DFT results

DFT-PBE gives TaRb₃Se₄ (I4̄3m, no. 217) a cell volume per atom of 37.8 A^3/atom.